DFT results

MgCsH<sub>3</sub>(10-11) surface (No. 166), outermost layer CsH, subsurface Cs, from the bulk band edges by HSE06 hybrid DFT => IP 3.8 eV
ordered Ba<sub>0.5</sub>Sr<sub>0.5</sub>Te<sub>0.5</sub>Se<sub>0.5</sub>(10-11) surface (No. 160), outermost layer half a layer of Te, subsurface Sr, from the bulk band edges by HSE06 hybrid DFT => IP 5.6 eV
WSc<sub>2</sub>Ba<sub>3</sub>O<sub>9</sub>(10-10) surface (No. 164), outermost layer half a layer of O, subsurface BaSc, from the bulk band edges by HSE06 hybrid DFT => IP 7.0 eV
CuZnO<sub>3</sub>H<sub>3</sub>Cl(001) surface (No. 11), outermost layer Cl, subsurface 3 H, from the bulk band edges by r2SCAN+rVV10 => IP 5.5 eV
ZnHg<sub>2</sub>Te<sub>3</sub>(101) surface (No. 9), outermost layer Te, subsurface Hg<sub>2</sub>ZnTe, from the bulk band edges by HSE06 hybrid DFT => IP 5.3 eV
Al<sub>2</sub>SrSiS<sub>6</sub>(131) surface (No. 15), outermost layer S, subsurface Sr, from the bulk band edges by HSE06 hybrid DFT => IP 7.5 eV
ordered Ga<sub>0.5</sub>Al<sub>0.5</sub>P(112) surface (No. 115), outermost layer GaAlP<sub>2</sub>, subsurface GaAlP<sub>2</sub>, from the bulk band edges by HSE06 hybrid DFT => IP 6.0 eV
ZnLa<sub>2</sub>O<sub>4</sub>(111) surface (No. 12), outermost layer Zn, subsurface O, from the bulk band edges by HSE06 hybrid DFT => IP 5.9 eV
ordered In<sub>0.5</sub>Al<sub>0.5</sub>Cl<sub>2</sub>(001) surface (No. 62), outermost layer Cl, subsurface Cl and 2 Cl, from the bulk band edges by r2SCAN+rVV10 => IP 7.3 eV
BaBi2O4 (C2/m), (100) surface, ending in Bi over O, from the bulk band edges by HSE06 hybrid DFT => IP 5.3 eV
ZnK₃H₅ (110) (I4/mcm, #140), terminated by K over 2 H, from the bulk band edges by HSE06 hybrid DFT => IP 4.3 eV
CuSe2O5 (C2/c), (100) surface, ending in Se over 2 O, from the bulk band edges by HSE06 hybrid DFT => IP 6.9 eV
alpha-MoMnO<sub>4</sub>(110) surface, outermost layer O, subsurface O and Mn<sub>2</sub>O<sub>4</sub>, from the bulk band edges by HSE06 hybrid DFT => IP 6.5 eV
alpha-Gd<sub>2</sub>Si<sub>2</sub>O<sub>7</sub>(01-1) surface, outermost layer 3 O, subsurface O, from the bulk band edges by r2SCAN meta-GGA => IP 7.5 eV
Gd2CuO4 (Cmce), (111) surface, ending in 2 O over 2 Gd, from the bulk band edges by HSE06 hybrid DFT => IP 6.1 eV
BiSbTe<sub>3</sub>(001) surface (No. 10), outermost layer 2 Te, subsurface BiSb, from the bulk band edges by HSE06 hybrid DFT => IP 5.0 eV
CuTiP<sub>2</sub>O<sub>8</sub>(010) surface (No. 11), outermost layer O, subsurface O and CuTiP<sub>2</sub>O<sub>4</sub>, from the bulk band edges by r2SCAN meta-GGA => IP 7.9 eV
BaCa2Ge3O9 (P-1), (01-1) surface, ending in 2 O over CaO, from the bulk band edges by HSE06 hybrid DFT => IP 7.8 eV
Zn5TeSe4 (I-4m2), (001) surface, ending in half a plane of Zn over Se, Zn and Te, from the bulk band edges by r2SCAN meta-GGA => IP 5.4 eV
GaLaOSe<sub>2</sub>(100) surface (No. 29), outermost layer half a layer of La<sub>2</sub>Se<sub>2</sub>, subsurface Se, from the bulk band edges by r2SCAN meta-GGA => IP 4.9 eV
rutile CoF<sub>2</sub>(110) surface, outermost layer F, subsurface Co<sub>2</sub>F<sub>2</sub>, from the bulk band edges by HSE06 hybrid DFT => IP 8.1 eV
ordered CuInSe<sub>1.5</sub>S<sub>0.5</sub>(110) surface (No. 5), outermost layer Se, subsurface In, from the bulk band edges by HSE06 hybrid DFT => IP 5.7 eV
(11-23)-oriented B₄Fe₃O₁₂Sm surface (#155), O termination above 2 O and B, from the bulk band edges by HSE06 hybrid DFT (remark: 4f levels left out) => IP 7.7 eV
TiS<sub>3</sub>(001) surface (No. 11), outermost layer 2 S, subsurface Ti, from the bulk band edges by HSE06 hybrid DFT => IP 5.8 eV
CoK<sub>6</sub>S<sub>4</sub>(11-20) surface (No. 186), outermost layer K, subsurface KS, from the bulk band edges by r2SCAN+rVV10 => IP 2.1 eV
Zn4TeSe3 (P-43m), (100) surface, ending in half a plane of Zn over TeSe, from the bulk band edges by r2SCAN+rVV10 => IP 5.4 eV
ordered AgGaTe<sub>1.5</sub>Se<sub>0.5</sub>(11-1) surface (No. 5), outermost layer AgTe, subsurface GaTe, from the bulk band edges by HSE06 hybrid DFT => IP 5.5 eV
ordered W<sub>0.75</sub>Mo<sub>0.25</sub>SeS(0001) surface (No. 187), outermost layer Se, subsurface Mo, from the bulk band edges by HSE06 hybrid DFT => IP 5.4 eV
TiK₂F₅ (101) (Pnma, #62), terminated by 2 K over KF₂, from the bulk band edges by r2SCAN+U => IP 2.9 eV
CsNbB2O6 (Pmn21), (010) surface, ending in O over Cs and Nb, from the bulk band edges by HSE06 hybrid DFT => IP 6.8 eV
ordered Zr<sub>0.5</sub>Ti<sub>0.5</sub>F<sub>3</sub>(01-12) surface (No. 166), outermost layer F, subsurface ZrTiF<sub>4</sub>, from the bulk band edges by r2SCAN+U => IP 4.2 eV
ordered W<sub>0.25</sub>Mo<sub>0.75</sub>Se<sub>2</sub>(0001) surface (No. 187), outermost layer Se, subsurface W, from the bulk band edges by HSE06 hybrid DFT => IP 5.3 eV